First-principles data

crystal, space group, system, theory, remark, result
"hydroxylated α-cristobalite SiO2(101) (single silanols, 4.9 OH/nm²)", -, "band of the O-H stretch of weakly hydrogen-bonded OH bonded to Si (3 modes per cell) at the reacting site after the step O-H* + SiMe3Cl → O-SiMe2Cl* + CH4, cell area 1.6 nm²", GGA-PBEsol, such values missed their lab check in r2SCAN+rVV10; the product may have lower forms, harmonic vibrational frequency (intensity-weighted average) 3536 cm⁻¹
otherwise H-terminated Si(001)-2×1, -, "band of the umbrella of GeH3 bonded to Si (mixed with the umbrella of GeH3 bonded to Ge; one mode per cell) at the reacting site after the step Ge2H6(g) → GeH3* + GeH3* (at neighbouring atoms of two dimers in one row (bare Si and bare Ge)), cell area 2.4 nm²", r2SCAN+rVV10, the product may have lower forms, harmonic wavenumber 780 cm⁻¹; vibrational wavenumber in the harmonic approximation with hydrogen exchanged for deuterium 560 cm⁻¹
(-111) facet of monoclinic HfO2 hydroxylated to 2.3 terminal and 2.3 bridging OH sites per nm², -, "band of the bend of OH bonded to two Hf (the 2nd highest in wavenumber of 3 such; one mode per cell) at the reacting site after the step OH* + EtSH → SEt* + H2O, cell area 1.3 nm²", rev-vdW-DF2, such values missed their lab check in r2SCAN+rVV10; the product may have lower forms, harmonic wavenumber 856 cm⁻¹
β-Si3N4(0001) with surface densities of 6.0 nm⁻² for NH2 and 6.0 nm⁻² for NH, -, "band of the scissor of NH2 bonded to Si (4 modes per cell) at the reacting site before the step N-H* + SiMe3(NMe2) → N-SiMe2(NMe2)* + CH4, cell area 1.5 nm²", GGA-PBEsol, such values missed their lab check in r2SCAN+rVV10, harmonic vibrational frequency (intensity-weighted average) 1442 cm⁻¹
sphalerite (zinc sulfide), -, "(Na_Zn + H_i) complex, charge 0, C3v symmetry, local vibrational mode: the 2nd highest of 8, a bend or wag of H across its bond to S, 2-fold degenerate", PBEsol at r2SCAN's lattice, -, "harmonic vibrational frequency (64-site supercell, single k-point) 482 cm⁻¹"
Ge(100)-2×1 saturated with one OH and one H per dimer (OH groups aligned on one side of the row), -, "band of the Ge-H stretch of GeH bonded to three Ge (3 modes per cell) at the reacting site before the step O-H* + HfCl4 → O-HfCl3* + HCl, cell area 1.3 nm²", r2SCAN+rVV10, -, harmonic vibrational frequency (intensity-weighted average) 2072 cm⁻¹; anharmonic wavenumber estimated from a Morse potential 1991 cm⁻¹; vibrational wavenumber in the harmonic approximation with hydrogen exchanged for deuterium 1475 cm⁻¹
AlN (aluminum nitride), -, "C_i defect, charge 0, Cs symmetry, local vibrational mode: the only one, mainly a stretch of N-C", HSE06 at r2SCAN's lattice, the ground state's spin is unsure, harmonic wavenumber 1584 cm⁻¹
GaAs (gallium arsenide), -, "(As_Ga + O_As) complex, charge -1, Cs symmetry, local vibrational mode: the highest of 2, an asymmetric Ga-O-Ga stretch", RPBE at r2SCAN's lattice, may depend on the cell's size and k-points, harmonic wavenumber 523 cm⁻¹
α-alumina, R-3c, "(C_Al + N_O) complex, charge 0, C1 symmetry, local vibrational mode: the highest of 3, shared by the defect's C and N", r²SCAN, "its lab check passed, but had no case like this", harmonic wavenumber 1506 cm⁻¹; ν̃_harm (¹⁴N → ¹⁵N at the defect's N) 1489 cm⁻¹; harmonic wavenumber ν̃ with the defect's carbon-12 atom replaced by carbon-13 1469 cm⁻¹
4H-SiC, P63mc, "Ti on Si's site next to interstitial O, 4H polytype, charge 0, Cs symmetry, local vibrational mode: the highest of 2, an asymmetric C-O-Si stretch", r²SCAN, the structure may be metastable in r2SCAN, "harmonic wavenumber 1231 cm⁻¹; ω_harm (¹⁶O→¹⁸O at defect O) 1194 cm⁻¹; ω_harm (one ¹²C → ¹³C, 1.40 Å from defect O) 1214 cm⁻¹"
hydroxylated bixbyite-phase In2O3(111) with 3.4 × 10¹⁴ bridging OH per cm², -, "band of the antisymmetric Hf-Cl stretch of Cl bonded to Hf (mixed with the skeletal bend at In bonded to six O; antisymmetric In-O stretch of OH bonded to three In; the lower in wavenumber of 2 such; one mode per cell) at the reacting site after the step O-H* + HfCl4 → O-HfCl3* + HCl, cell area 1.8 nm²", rev-vdW-DF2, "such values missed their lab check in r2SCAN+rVV10; noisy force constants; the product may have lower forms; less sure, as it couples to atoms that were held", harmonic wavenumber 292 cm⁻¹
gaseous GeH2I⁺, -, "singlet, cation of: iodogermyl radical", ωB97X-D3(BJ), -, mode 1 harmonic frequency (6 modes sorted low to high) 328 cm⁻¹; mode 2 harmonic frequency (6 modes sorted low to high) 518 cm⁻¹; mode 3 harmonic frequency (6 modes sorted low to high) 623 cm⁻¹; mode 4 harmonic frequency (6 modes sorted low to high) 847 cm⁻¹; mode 5 harmonic frequency (6 modes sorted low to high) 2246 cm⁻¹; mode 6 harmonic frequency (6 modes sorted low to high) 2284 cm⁻¹